DFT results

With HSE06@PBE, we obtain for the (111) cubic Mg₂Ge surface (3.7 Å thick layer) a calculated minimum direct band gap of 1.216 eV. In the lab, bulk Mg2Ge (Fm-3m) shows a smallest direct gap of 1.64 eV.

Calculations on the (110) surface of Ga2PSb (Pmn21) (10.7 Å film) with MS2 yield a calculated minimum direct band gap of 1.136 eV.